LDA run on FePd3 in P63/mmc, Co substituting for Fe, 1 in 6 finished: density of states within about 0.4 eV of the Fermi level = 1.015 states/eV per atom, spin polarisation near the Fermi level = -45.47 %, net spin moment of the cell = 23.35 μB, largest spin moment on one atom = 3.166 μB
r2SCAN-L run on CrTiCN in P-1, neutral vacant Cr site (VCr) (next to 4 C and 2 N), 32-site supercell finished: density of states within about 0.4 eV of the Fermi level = 0.292 states/eV per atom, spin polarisation near the Fermi level = 3.60 %, net spin moment of the cell = 1.713 μB, largest spin moment on one atom = 2.285 μB
PBEsol run on Zr6MnS2 in P31m, neutral Mn-on-S antisite (MnS), 27-site supercell finished: density of states within about 0.4 eV of the Fermi level = 0.945 states/eV per atom, spin polarisation near the Fermi level = -1.92 %, largest spin moment on one atom = 2.611 μB
BEEF-vdW run on ScRu2Ge2 in I4/mmm, neutral Ru vacancy, 25-atom cell finished: density of states within about 0.4 eV of the Fermi level = 0.625 states/eV per atom
HISS run on Sc6PtTe2 in P31m, neutral Sc vacancy (12-fold site), 27-atom cell finished: density of states within about 0.4 eV of the Fermi level = 0.613 states/eV per atom
LDA run on NbC2 in P63/mmc finished: density of states within about 0.4 eV of the Fermi level = 0.380 states/eV per atom
MGGAC run on PtNi3Si5 in P3m1, Ga substitutional on Si (GaSi) (site 5 of 5), substitution level 1/20 finished: density of states within about 0.4 eV of the Fermi level = 0.279 states/eV per atom
LDA run on GaAlSb2 in C222, As substitutional on Sb (AsSb), substitution level 1/16 (remark: doubtful: the cells may differ in a second way, such as a distortion that only some of them made, so their differences needn't come from the stated change) finished: density of states within about 0.4 eV of the Fermi level = 0.370 states/eV per atom
PBEsol run on Ti4SnTe8 in I-4m2, neutral Te-on-Ti antisite (TeTi), 26-site supercell finished: density of states within about 0.4 eV of the Fermi level = 0.621 states/eV per atom, spin polarisation near the Fermi level = 12.82 %, net spin moment of the cell = 1.965 μB, largest spin moment on one atom = 0.616 μB
HSE06 run on Mg2Pt9Ag in P4/mmm, Zn substitutional on Mg (ZnMg), substitution level 1/4 finished: density of states within about 0.4 eV of the Fermi level = 0.614 states/eV per atom
r²SCAN run on SnNb2MoS8 in P3m1 finished: density of states within about 0.4 eV of the Fermi level = 0.243 states/eV per atom, spin polarisation near the Fermi level = -39.45 %, largest spin moment on one atom = 0.483 μB
OFR2 run on Rh3CuAl2 in P4/mmm finished: density of states within about 0.4 eV of the Fermi level = 0.593 states/eV per atom
AM05 run on CaNb2Ru3 in P4/mmm, Mn substitutional on Ru (MnRu) (14-fold site), substitution level 1/12 finished: density of states within about 0.4 eV of the Fermi level = 0.552 states/eV per atom
r2SCAN+D3(BJ) run on Ba2MgPd4In3 in P-4m2 finished: density of states within about 0.4 eV of the Fermi level = 0.504 states/eV per atom
LDA run on WMo2CrN4 in P3m1, Ti substitutional on Cr (TiCr) (site 2 of 2), 25% Ti doping finished: density of states within about 0.4 eV of the Fermi level = 0.487 states/eV per atom
PBEsol run on Mg2CrMn3S8 in R-3m, neutral Cr-on-Mg antisite (CrMg), 28-site supercell finished: density of states within about 0.4 eV of the Fermi level = 0.624 states/eV per atom, spin polarisation near the Fermi level = -50.65 %, net spin moment of the cell = 24.22 μB, largest spin moment on one atom = 3.012 μB